First-principles data

compound & symmetry & case & theory & remark & hole effective mass (harmonic mean over directions) [mₑ] & experimental value \\
\hline
Cu4In3GaO8 & P-3m1 & +1.5% biaxial strain in the (0001) plane, other dimensions held & DFT (PBEsol) & doubtful: the gap is so narrow that the bands may be inverted & 2.696 & - \\
ZrTiO$_4$ & No. 4 & - & TPSS & doubtful & 3.545 & - \\
YSc2Ga2N5 & R-3m & - & mBJ & - & 0.830 & - \\
8H-ZnS & No. 186 & biaxial ε$_∥$ = +1%, (0001) plane & PBEsol+D3(BJ) & - & 0.399 & unstrained ZnS (phase not stated): hole mass = 0.58 m_e (300 K, zincblende and wurtzite not distinguished) \\
InScO3 & P3m1 & on the lattice of YScO3 & DFT (PBE) & - & 1.189 & - \\
LaYSc$_2$O$_6$ & No. 164 & - & r2SCAN meta-GGA & doubtful & 1.643 & - \\
Sb2AlGaN4 & Pm & - & DFT (PBE) & - & 1.119 & - \\
GeF$_2$ & No. 62 & +3% uniaxial deformation along [010], cell otherwise fixed & rev-vdW-DF2 & doubtful & 5.774 & - \\